1. GeAsSe (space group Pnna): r2SCAN+rVV10 band centre from the valence band top (filled shells, As 4p) -2.54 eV, electrons per atom (filled shells, Se 4p) 4.4, band centre from the valence band top (filled shells, Se 4p) -2.25 eV
2. Tl$_{4}$PoBr$_{2}$ (space group I$\bar{4}$2d): r2SCAN+rVV10 band centre from the valence band top (filled shells, Br 4p) -2.88 eV
3. Ba$_{2}$BeNpSe$_{5}$ (space group Cmc2$_{1}$): r2SCAN+rVV10 band centre from the valence band top (filled shells, Se 4p) -1.70 eV
4. Tl$_{3}$UPu$_{2}$Te$_{6}$ (space group C2/m): r2SCAN+rVV10 band centre from the valence band top (filled shells, Te 5p) -2.53 eV